Computed values

formula, space group, case, theory, remark, result
Ag₂CdSnSeS₃, No. 7, temperature: 300, Boltzmann equation in r²SCAN+rVV10, -, "mean lattice thermal conductivity at 300 K by the Boltzmann equation in r2SCAN 0.46 W/(m K); lattice thermal conductivity in its worst direction at 300 K by the Boltzmann equation in r2SCAN 0.44 W/(m K); ratio of the best direction's lattice thermal conductivity to the worst's at 300 K by the Boltzmann equation in r2SCAN 1.12; mean width of the phonons, as a share of their frequency, in r2SCAN with dispersion forces at 300 K 5.6 %; share of the lattice thermal conductivity that is tunnelling between modes in r2SCAN with dispersion forces at 300 K 27.72 %"
CdAl₄Sb₄S, No. 82, temperature: 300, Boltzmann equation in r²SCAN+rVV10, -, "mean lattice thermal conductivity at 300 K by the Boltzmann equation in r2SCAN 6.60 W/(m K); lattice thermal conductivity in its worst direction at 300 K by the Boltzmann equation in r2SCAN 5.77 W/(m K); ratio of the best direction's lattice thermal conductivity to the worst's at 300 K by the Boltzmann equation in r2SCAN 1.22; mean width of the phonons, as a share of their frequency, at 300 K by the Boltzmann equation in r2SCAN 0.91 %; share of the lattice thermal conductivity that is tunnelling between modes at 300 K by the Boltzmann equation in r2SCAN 0.95 %"
AgCuHgSiS₄, No. 82, temperature: 300, Boltzmann equation in r²SCAN+rVV10, -, "mean lattice thermal conductivity at 300 K by the Boltzmann equation in r2SCAN 0.52 W/(m K); lattice thermal conductivity in r2SCAN with dispersion forces at 300 K in the worst direction 0.42 W/(m K); ratio of the lattice thermal conductivity in r2SCAN with dispersion forces at 300 K in the best direction to that in the worst 1.36; mean width of the phonons, as a share of their frequency, in r2SCAN with dispersion forces at 300 K 5.6 %; share of the lattice thermal conductivity that is tunnelling between modes at 300 K by the Boltzmann equation in r2SCAN 26.61 %"
CuBeGaSe₃, No. 20, temperature: 300, Boltzmann equation in r²SCAN, -, "mean lattice thermal conductivity at 300 K by the Boltzmann equation in r2SCAN 10.07 W/(m K); lattice thermal conductivity in r2SCAN at 300 K in the worst direction 8.99 W/(m K); ratio of the lattice thermal conductivity in r2SCAN at 300 K in the best direction to that in the worst 1.19; mean width of the phonons, as a share of their frequency, in r2SCAN at 300 K 1.2 %; share of the lattice thermal conductivity that is tunnelling between modes at 300 K by the Boltzmann equation in r2SCAN 1.28 %"
GaAlN₂, No. 33, temperature: 300, Boltzmann equation in r²SCAN, -, "mean lattice thermal conductivity at 300 K by the Boltzmann equation in r2SCAN 108.20 W/(m K); lattice thermal conductivity in its worst direction at 300 K by the Boltzmann equation in r2SCAN 107.67 W/(m K); ratio of the best direction's lattice thermal conductivity to the worst's at 300 K by the Boltzmann equation in r2SCAN 1.01; mean width of the phonons, as a share of their frequency, at 300 K by the Boltzmann equation in r2SCAN 0.31 %; share of the lattice thermal conductivity that is tunnelling between modes at 300 K by the Boltzmann equation in r2SCAN 0.14 %"
silicon monotelluride, No. 62, -, Boltzmann equation in r²SCAN+D4, without scattering by electrons, mean lattice thermal conductivity at 300 K by the Boltzmann equation in r2SCAN 3.59 W/(m K); lattice thermal conductivity in its worst direction at 300 K by the Boltzmann equation in r2SCAN 0.78 W/(m K); ratio of the best direction's lattice thermal conductivity to the worst's at 300 K by the Boltzmann equation in r2SCAN 10.20
Ag₂HgSiTe₄, No. 82, temperature: 300, Boltzmann equation in r²SCAN+rVV10, -, "mean lattice thermal conductivity at 300 K by the Boltzmann equation in r2SCAN 0.38 W/(m K); lattice thermal conductivity in its worst direction at 300 K by the Boltzmann equation in r2SCAN 0.37 W/(m K); ratio of the best direction's lattice thermal conductivity to the worst's at 300 K by the Boltzmann equation in r2SCAN 1.02; mean width of the phonons, as a share of their frequency, at 300 K by the Boltzmann equation in r2SCAN 7.96 %; share of the lattice thermal conductivity that is tunnelling between modes at 300 K by the Boltzmann equation in r2SCAN 28.72 %"
InAsSe, No. 12, "temperature: 300, grain: 20", Boltzmann equation in r²SCAN+rVV10, -, "mean lattice thermal conductivity at 300 K by the Boltzmann equation in r2SCAN 4.36 W/(m K); lattice thermal conductivity in its worst direction at 300 K by the Boltzmann equation in r2SCAN 1.08 W/(m K); ratio of the best direction's lattice thermal conductivity to the worst's at 300 K by the Boltzmann equation in r2SCAN 7.60; mean width of the phonons, as a share of their frequency, at 300 K by the Boltzmann equation in r2SCAN 1.28 %; share of the lattice thermal conductivity that is tunnelling between modes at 300 K by the Boltzmann equation in r2SCAN 1.20 %; mean lattice thermal conductivity in r2SCAN with dispersion forces at 300 K in grains of 20 nm 1.729 W/(m K)"
AgZn₂InTe₄, No. 82, temperature: 300, Boltzmann equation in r²SCAN, -, "mean lattice thermal conductivity at 300 K by the Boltzmann equation in r2SCAN 3.80 W/(m K); lattice thermal conductivity in r2SCAN at 300 K in the worst direction 3.73 W/(m K); ratio of the lattice thermal conductivity in r2SCAN at 300 K in the best direction to that in the worst 1.03; mean width of the phonons, as a share of their frequency, in r2SCAN at 300 K 1.6 %; share of the lattice thermal conductivity that is tunnelling between modes at 300 K by the Boltzmann equation in r2SCAN 2.25 %"
CdBe₄Te₅, No. 82, temperature: 300, Boltzmann equation in r²SCAN+rVV10, -, "mean lattice thermal conductivity at 300 K by the Boltzmann equation in r2SCAN 11.57 W/(m K); lattice thermal conductivity in its worst direction at 300 K by the Boltzmann equation in r2SCAN 11.16 W/(m K); ratio of the best direction's lattice thermal conductivity to the worst's at 300 K by the Boltzmann equation in r2SCAN 1.06; mean width of the phonons, as a share of their frequency, at 300 K by the Boltzmann equation in r2SCAN 0.57 %; share of the lattice thermal conductivity that is tunnelling between modes at 300 K by the Boltzmann equation in r2SCAN 0.70 %"
SiTeS, No. 46, temperature: 300, Boltzmann equation in r²SCAN+rVV10, -, "mean lattice thermal conductivity at 300 K by the Boltzmann equation in r2SCAN 2.36 W/(m K); lattice thermal conductivity in r2SCAN with dispersion forces at 300 K in the worst direction 0.435 W/(m K); ratio of the best direction's lattice thermal conductivity to the worst's at 300 K by the Boltzmann equation in r2SCAN 14.14; mean width of the phonons, as a share of their frequency, in r2SCAN with dispersion forces at 300 K 2.1 %; share of the lattice thermal conductivity that is tunnelling between modes at 300 K by the Boltzmann equation in r2SCAN 2.19 %"
zinc diselenide, No. 113, "temperature: 300, grain: 20", Boltzmann equation in r²SCAN+rVV10, -, "mean lattice thermal conductivity at 300 K by the Boltzmann equation in r2SCAN 3.77 W/(m K); lattice thermal conductivity in its worst direction at 300 K by the Boltzmann equation in r2SCAN 1.53 W/(m K); ratio of the best direction's lattice thermal conductivity to the worst's at 300 K by the Boltzmann equation in r2SCAN 3.19; mean width of the phonons, as a share of their frequency, at 300 K by the Boltzmann equation in r2SCAN 1.13 %; share of the lattice thermal conductivity that is tunnelling between modes at 300 K by the Boltzmann equation in r2SCAN 1.49 %; mean lattice thermal conductivity in r2SCAN with dispersion forces at 300 K in grains of 20 nm 1.23 W/(m K)"
TiTc₂Sb, No. 225, temperature: 300, Boltzmann equation in r²SCAN, "without scattering by electrons; metallic, and in good metals electrons carry most of the heat; the lattice part leaves out scattering by electrons, so may be too high", mean lattice thermal conductivity at 300 K by the Boltzmann equation in r2SCAN 24.33 W/(m K); lattice thermal conductivity in its worst direction at 300 K by the Boltzmann equation in r2SCAN 24.33 W/(m K); ratio of the best direction's lattice thermal conductivity to the worst's at 300 K by the Boltzmann equation in r2SCAN 1.00
Cu₂ZnGeTeS₃, No. 1, temperature: 300, Boltzmann equation in r²SCAN+rVV10, -, "mean lattice thermal conductivity at 300 K by the Boltzmann equation in r2SCAN 6.99 W/(m K); lattice thermal conductivity in its worst direction at 300 K by the Boltzmann equation in r2SCAN 6.71 W/(m K); ratio of the best direction's lattice thermal conductivity to the worst's at 300 K by the Boltzmann equation in r2SCAN 1.09; mean width of the phonons, as a share of their frequency, at 300 K by the Boltzmann equation in r2SCAN 2.30 %; share of the lattice thermal conductivity that is tunnelling between modes at 300 K by the Boltzmann equation in r2SCAN 1.47 %"
MgZn₄Se₅, No. 82, temperature: 300, Boltzmann equation in r²SCAN+rVV10, -, "mean lattice thermal conductivity at 300 K by the Boltzmann equation in r2SCAN 13.50 W/(m K); lattice thermal conductivity in its worst direction at 300 K by the Boltzmann equation in r2SCAN 13.11 W/(m K); ratio of the best direction's lattice thermal conductivity to the worst's at 300 K by the Boltzmann equation in r2SCAN 1.04; mean width of the phonons, as a share of their frequency, at 300 K by the Boltzmann equation in r2SCAN 0.95 %; share of the lattice thermal conductivity that is tunnelling between modes at 300 K by the Boltzmann equation in r2SCAN 1.16 %"
ZnInAsSe, No. 31, temperature: 300, Boltzmann equation in r²SCAN, -, "mean lattice thermal conductivity at 300 K by the Boltzmann equation in r2SCAN 9.92 W/(m K); lattice thermal conductivity in its worst direction at 300 K by the Boltzmann equation in r2SCAN 9.29 W/(m K); ratio of the best direction's lattice thermal conductivity to the worst's at 300 K by the Boltzmann equation in r2SCAN 1.11; mean width of the phonons, as a share of their frequency, in r2SCAN at 300 K 1.2 %"
Mg2Si5N8, Cc, "temperature: 300, grain: 1", Boltzmann equation in r²SCAN, -, "mean lattice thermal conductivity at 300 K by the Boltzmann equation in r2SCAN 8.99 W/(m K); lattice thermal conductivity in its worst direction at 300 K by the Boltzmann equation in r2SCAN 6.60 W/(m K); ratio of the best direction's lattice thermal conductivity to the worst's at 300 K by the Boltzmann equation in r2SCAN 1.76; mean width of the phonons, as a share of their frequency, at 300 K by the Boltzmann equation in r2SCAN 1.46 %; share of the lattice thermal conductivity that is tunnelling between modes at 300 K by the Boltzmann equation in r2SCAN 8.78 %; mean lattice thermal conductivity in grains of 1 nm at 300 K by the Boltzmann equation in r2SCAN 1.60 W/(m K)"
chalcopyrite MgSnP₂, -, temperature: 300, Boltzmann equation in r²SCAN+rVV10, -, "mean lattice thermal conductivity at 300 K by the Boltzmann equation in r2SCAN 18.75 W/(m K); lattice thermal conductivity in r2SCAN with dispersion forces at 300 K in the worst direction 17.92 W/(m K); ratio of the lattice thermal conductivity in r2SCAN with dispersion forces at 300 K in the best direction to that in the worst 1.14; mean width of the phonons, as a share of their frequency, in r2SCAN with dispersion forces at 300 K 0.7 %; share of the lattice thermal conductivity that is tunnelling between modes at 300 K by the Boltzmann equation in r2SCAN 0.71 %"
Li2Zn3F8, P4332, temperature: 300, Boltzmann equation in r²SCAN, -, "mean lattice thermal conductivity at 300 K by the Boltzmann equation in r2SCAN 2.70 W/(m K); lattice thermal conductivity in its worst direction at 300 K by the Boltzmann equation in r2SCAN 2.70 W/(m K); ratio of the best direction's lattice thermal conductivity to the worst's at 300 K by the Boltzmann equation in r2SCAN 1.00; mean width of the phonons, as a share of their frequency, in r2SCAN at 300 K 3.9 %; share of the lattice thermal conductivity that is tunnelling between modes in r2SCAN at 300 K 22.09 %"
Sc2O2Se, P-3m1, temperature: 300, Boltzmann equation in r²SCAN, -, "mean lattice thermal conductivity at 300 K by the Boltzmann equation in r2SCAN 12.30 W/(m K); lattice thermal conductivity in r2SCAN at 300 K in the worst direction 10.93 W/(m K); ratio of the best direction's lattice thermal conductivity to the worst's at 300 K by the Boltzmann equation in r2SCAN 1.19; mean width of the phonons, as a share of their frequency, at 300 K by the Boltzmann equation in r2SCAN 1.42 %; share of the lattice thermal conductivity that is tunnelling between modes at 300 K by the Boltzmann equation in r2SCAN 1.24 %"
silicon monoselenide, No. 14, temperature: 300, Boltzmann equation in r²SCAN+rVV10, -, "mean lattice thermal conductivity at 300 K by the Boltzmann equation in r2SCAN 8.60 W/(m K); lattice thermal conductivity in its worst direction at 300 K by the Boltzmann equation in r2SCAN 1.01 W/(m K); ratio of the best direction's lattice thermal conductivity to the worst's at 300 K by the Boltzmann equation in r2SCAN 14.71; mean width of the phonons, as a share of their frequency, at 300 K by the Boltzmann equation in r2SCAN 1.06 %; share of the lattice thermal conductivity that is tunnelling between modes at 300 K by the Boltzmann equation in r2SCAN 1.19 %"
AgZnInTe₃, No. 21, temperature: 300, Boltzmann equation in r²SCAN, -, "mean lattice thermal conductivity at 300 K by the Boltzmann equation in r2SCAN 2.16 W/(m K); lattice thermal conductivity in its worst direction at 300 K by the Boltzmann equation in r2SCAN 1.84 W/(m K); ratio of the best direction's lattice thermal conductivity to the worst's at 300 K by the Boltzmann equation in r2SCAN 1.27; mean width of the phonons, as a share of their frequency, at 300 K by the Boltzmann equation in r2SCAN 2.58 %; share of the lattice thermal conductivity that is tunnelling between modes at 300 K by the Boltzmann equation in r2SCAN 4.99 %"
kesterite-type Ag₂ZnGeS₄, -, -, Boltzmann equation in r²SCAN, -, "mean lattice thermal conductivity at 300 K by the Boltzmann equation in r2SCAN 0.76 W/(m K); lattice thermal conductivity in its worst direction at 300 K by the Boltzmann equation in r2SCAN 0.66 W/(m K); ratio of the best direction's lattice thermal conductivity to the worst's at 300 K by the Boltzmann equation in r2SCAN 1.22; mean width of the phonons, as a share of their frequency, at 300 K by the Boltzmann equation in r2SCAN 4.18 %; share of the lattice thermal conductivity that is tunnelling between modes at 300 K by the Boltzmann equation in r2SCAN 16.10 %"
Cd₂GeSiP₄, No. 82, temperature: 300, Boltzmann equation in r²SCAN, -, "mean lattice thermal conductivity at 300 K by the Boltzmann equation in r2SCAN 12.80 W/(m K); lattice thermal conductivity in its worst direction at 300 K by the Boltzmann equation in r2SCAN 12.20 W/(m K); ratio of the best direction's lattice thermal conductivity to the worst's at 300 K by the Boltzmann equation in r2SCAN 1.07; mean width of the phonons, as a share of their frequency, at 300 K by the Boltzmann equation in r2SCAN 0.90 %; share of the lattice thermal conductivity that is tunnelling between modes at 300 K by the Boltzmann equation in r2SCAN 0.44 %"